Computed values

Crystal & Space group & Case & Theory & Calculated band-gap energy [eV] \\
\hline
Pb2ZrO4 & I4/mmm, #139 & P = 12 GPa & GW (G0W0@PBEsol) & 2.4 \\
Ga5NPAs3 & P1, #1 & Cm configuration, 37% heteroatomic pairs & OFR2 & 0.0 \\